Calculated properties

zinc-blende SiC, iron in an interstitial position (Fe_i), neutral, 2 unpaired electrons by r2SCAN + T-matrix and Boltzmann transport (remark: this method missed its lab check; leaves out scattering by the defect's spin or reorientation; may not be converged in the phonon mesh; rough, as it's largely extrapolated to long waves) => phonon thermal conductivity at 300 K and a defect density of 1 × 10²¹ cm⁻³ 75.3 W/mK